Calculated properties

| Formula | Case | Theory | Remark | Segregation energy from the same sort of site in bulk CuAl2 (negative if bound) (most stable site) [eV] |
|---|---|---|---|---|
| P substituting for Cu at the (211) twin boundary in θ-CuAl2 | 1.36 solute atoms per nm² | DFT (PBEsol) | not checked against measurements; may include another fault beside the boundary | -0.20 |